Computed values

Calculations on Y-doped wurtzite Al$_{0.67}$Sc$_{0.33}$N with Y on 16.7% of cation sites ((0001) thin film under -1% biaxial strain, one quasirandom Al$_{24}$Sc$_{16}$Y$_8$N$_{48}$ supercell) with HSE06 on r2SCAN+rVV10 geometries (remark: this method missed its lab check) yield a calculated band gap (counting any defect levels) of 4.04 eV. Calculations on perovskite SrTiO3 with 2 Zr for Ti in 8 formula units (one quasi-random cell, stress-free, space group Cc) with HSE06 on r2SCAN+rVV10 geometries (remark: not checked against measurements) yield a calculated band gap of 3.80 eV. Calculations on the 180° domain wall on the (10$\bar{1}$0) plane in wurtzite ZnO (zigzag polarity-inversion boundary (IDB*), +5% strain along both axes perpendicular to the polar axis) with r2SCAN+rVV10 (remark: not checked against measurements; small changes of the gap are unreliable) yield a calculated band gap (of a single domain, on the supercell's k-mesh) of 1.25 eV, a calculated band gap (with the walls, on the supercell's k-mesh) of 1.25 eV, a valence band edge relative to a single domain's of 0.01 eV and a conduction band edge relative to a single domain's of 0.01 eV. Calculations on the polar Pca2₁ phase of ZrO$_2$ with 6.25 cat.% Sr and compensating vacancies on 3.12% of O sites, the Sr filling adjacent cation planes perpendicular to b in turn (polarization flipped uniformly in a stress-free Zr$_{30}$Sr$_2$O$_{62}$ cell, Pbcm route with oxygen moving to the other side of the cation planes) with HSE06 on r2SCAN+rVV10 geometries yield a calculated band gap (at the transition state) of 4.27 eV. Calculations on polar o-HfO$_2$ co-doped on the cation sublattice with Y (6.25%) and Nb (6.25%) (0 GPa, Hf$_{28}$Y$_2$Nb$_2$O$_{64}$ quasirandom supercell, single configuration) with HSE06 hybrid DFT (remark: not checked against measurements) yield a calculated band gap (counting any defect levels) of 4.76 eV. Calculations on AlN in the NaCl (B1) structure containing 16.7% calcium and 8.33% vanadium on the metal sites (0 GPa, Al$_{36}$Ca$_8$V$_4$N$_{48}$ quasirandom supercell, single configuration) with r2SCAN+rVV10 (remark: the same calculation in HSE06 missed its lab check) yield a calculated band gap (counting any defect levels) of 1.11 eV. With r2SCAN meta-GGA, we obtain for yttrium and tantalum co-doped ZrO$_2$, antipolar orthorhombic phase (Pbca), at 6.25% and 6.25% of cation sites, respectively (polar-phase (001) in-plane lattice, ε$_∥$ = -2%, this phase in its lowest-energy epitaxial orientation, single quasirandom Zr$_{28}$Y$_2$Ta$_2$O$_{64}$ supercell) (remark: not checked against measurements) a calculated band gap (counting any defect levels) of 4.08 eV. With DFT-LDA, we obtain for sphalerite-structure ZnO:(Na,Al) with 16.7 at.% Na and 16.7 at.% Al relative to all cations (0 GPa, Zn$_{32}$Na$_8$Al$_8$O$_{48}$ quasirandom supercell, single configuration) (remark: the same calculation in HSE06 missed its lab check) a calculated band gap (counting any defect levels) of 1.01 eV.